Simulation summary

[optB88-vdW on rev-vdW-DF2 geometries] bare α-Al2O3(1-102) slab, ordered monolayer of the alcohol C4H10O (R-OH → RO* + H*, R = butyl, H* on a surface anion) (remark: this kind of calculation missed its lab check; at one density or more, protons moved, so the layer isn't quite the equation's product): packing density with the lowest energy per molecule (out of 2.74 and 4.11) = 2.74 molecules/nm²
[optB88-vdW on rev-vdW-DF2 geometries] clean Ir(111), ordered monolayer of the sulfonic acid C18H38O3S (R-SO3H → RSO3* + ½ H2, R = octadecyl) (remark: this kind of calculation missed its lab check): packing density with the lowest energy per molecule (out of 3.93, 4.49 and 5.24) = 3.93 molecules/nm²
[optB88-vdW on rev-vdW-DF2 geometries] clean (10-10) facet of AlN, ordered monolayer of the amine C8H19N (R-NH2 → RNH2*, R = octyl) (remark: this kind of calculation missed its lab check; at one density or more, protons moved, so the layer isn't quite the equation's product): packing density with the lowest energy per molecule (out of 2.59, 3.24 and 4.32) = 3.24 molecules/nm²
[BEEF-vdW on rev-vdW-DF2 geometries] clean (100) facet of ZrN, ordered monolayer of the thiol C6H6S (R-SH → RS* + ½ H2, R = phenyl) (remark: this kind of calculation missed its lab check): packing density with the lowest energy per molecule (out of 3.18, 3.82 and 4.77) = 3.18 molecules/nm²
[optB88-vdW on rev-vdW-DF2 geometries] clean Co(0001), ordered monolayer of the phosphonic acid C6H6F9O3P (R-PO(OH)2 → RPO3H* + ½ H2, R = 1H,1H,2H,2H-perfluorohexyl) (remark: this kind of calculation missed its lab check): packing density with the lowest energy per molecule (out of 2.72, 3.17 and 3.81) = 3.81 molecules/nm²
[optB88-vdW on rev-vdW-DF2 geometries] clean Rh(111), ordered monolayer of the amine C12H27N (R-NH2 → RNH2*, R = dodecyl) (remark: this kind of calculation missed its lab check): packing density with the lowest energy per molecule (out of 4.02, 4.6 and 5.36) = 4.02 molecules/nm²
[r2SCAN+rVV10 on rev-vdW-DF2 geometries] bare Ru(10-10), ordered monolayer of the amine C12H27N (R-NH2 → RNH2*, R = dodecyl) (remark: this kind of calculation missed its lab check): packing density with the lowest energy per molecule (out of 3.49 and 4.36) = 3.49 molecules/nm²
[rev-vdW-DF2] clean (110) facet of NiAl, ordered monolayer of the thiol C11H22S (R-SH → RS* + ½ H2, R = undec-10-enyl) (remark: this kind of calculation missed its lab check): packing density with the lowest energy per molecule (out of 3.46 and 4.33) = 3.46 molecules/nm²
[rev-vdW-DF2] bare monoclinic ZrO2(001), ordered monolayer of the thiol C8H18S (R-SH → RS* + H*, R = octyl, H* on a surface anion) (remark: this kind of calculation missed its lab check; at one density or more, includes a rearrangement of the surface): packing density with the lowest energy per molecule (out of 2.48 and 3.73) = 3.73 molecules/nm²
[rev-vdW-DF2] clean Pt(111), ordered monolayer of the thiol C10H5F17S (R-SH → RS* + ½ H2, R = 1H,1H,2H,2H-perfluorodecyl) (remark: this kind of calculation missed its lab check): packing density with the lowest energy per molecule (out of 2.5, 3 and 3.75) = 2.50 molecules/nm²
[rev-vdW-DF2] clean (110) facet of RuAl, ordered monolayer of the amine C18H39N (R-NH2 → RNH2*, R = octadecyl) (remark: this kind of calculation missed its lab check; r2SCAN+rVV10's magnetism here may be an artefact): packing density with the lowest energy per molecule (out of 3.19, 3.99 and 5.32) = 3.19 molecules/nm²
[optB88-vdW on rev-vdW-DF2 geometries] bare rutile GeO2(110), ordered monolayer of the sulfonic acid C10H5F17O3S (R-SO3H → RSO3* + H*, R = 1H,1H,2H,2H-perfluorodecyl, H* on a surface anion) (remark: this kind of calculation missed its lab check; sensitive to the slab's thickness): packing density with the lowest energy per molecule (out of 2.24, 2.8 and 3.74) = 2.80 molecules/nm²